Simulation summary

At the r²SCANh level, hexagonal KLiSn2Te3 (P63mc) shows a calculated least direct gap of 1.65 eV, a calculated band gap with spin-orbit coupling of 1.30 eV, a density of 4.88 g/cm³ and an energy above competing phases of 42 meV/atom.